According to r²SCAN on r²SCAN+rVV10 geometries, a surface Cu atom (bonded to 8 Cu, and to C and Al of the adsorbate; 0.2 Å above the adsorbate-free surface's top heavy atom) beside the adsorbed product of the step AlMe3 → AlMe2* + Me* on bare Cu(100) (coverage 0.99 per nm²) (remark: the product may have lower forms) has a ground-state Bader charge of Cu of 0.06 e and a QTAIM charge of Cu in the presence of the core hole, including the hole's charge of 0.57 e.

At the r2SCAN level, (111) cleavage through a layer of substitutional Cu on Rh sites in cubic Rh [#225] (Γ_Cu = 4.0 nm⁻² (1 per 4 primitive 2D cells), cell charge q = 0, cut between atomic planes spaced by 2.19 Å, post-cleavage state with Cu on the geometry-optimized surface) (remark: r2SCAN probably overstates the clean faces' magnetism) shows a Bader charge on Cu of 0.19 e, a closest Cu-Rh contact of 2.685 Å and a height h_Cu above the highest host surface atom of 0.04 Å.